Computed values

PBEsol gives LiFeP (lithium iron phosphide) (space group P4/nmm, No. 129) a density of states within about 0.2 eV of the Fermi level of 0.507 states/eV per atom. PET-OMat-S (machine-learned potential) predicts that RuCoNi intermetallic (space group P2₁/m, No. 11) has an energy of formation of 0.1 eV/atom. PBEsol gives a neutral Mg vacancy in CdMgZn2S4 (space group P3m1) (32-atom cell) (remark: doubtful: the moment doesn't fit the electron count, so bands are partly filled on this k-mesh) a net spin moment of the cell of 1.448 μB and a largest spin moment on one atom of 0.200 μB. HSE06 gives a two-dimensional crystal of iron tribromide (space group R3̄, No. 148) (2 layers) an ionization energy of 7.5 eV. PBE gives a (110)-oriented surface of indium mononitride (space group F4̄3m, No. 216) (7.1 Å film) an electron affinity of 4.7 eV. In experiments on InN (P63mc), the electron affinity is 5.8 eV (approximate). r2SCAN predicts that a neutral antimony interstitial in GeBi₃SbTe₇ (space group P3m1, No. 156) (36-atom cell, from the pure elements) (remark: doubtful: it includes the strain energy of another functional's geometry) has a defect formation energy of 2.3 eV. WC gives substitutional vanadium on the titanium site in hafnium titanate (space group I4̄m2, No. 119) (1 in 5) (remark: doubtful: it includes the strain energy of another functional's geometry) a substitution energy of 2.7 eV. PBE predicts that neutral aluminum on the iridium site in B2 IrAl (64-atom cell, Al-rich) (remark: doubtful: it includes the strain energy of another functional's geometry) has a defect formation energy of 0.3 eV.